DFT results

crystal, theory, remark, result
R-3m B6As(0001) on Pa-3 SrN2O6(111), r2SCAN+rVV10 with HSE06 band edges, -, valence band lineup (B6As measured from SrN2O6) 1.58 eV; conduction band lineup (B6As measured from SrN2O6) -0.81 eV
"InSb/Mg0.375Cd0.625Te heterostructure, (110) orientation, at the in-plane lattice constant of Mg0.375Cd0.625Te", HSE06 + SOC, this method failed a lab check: barrier for electrons, conduction band lineup (Mg0.375Cd0.625Te measured from InSb) 0.712 eV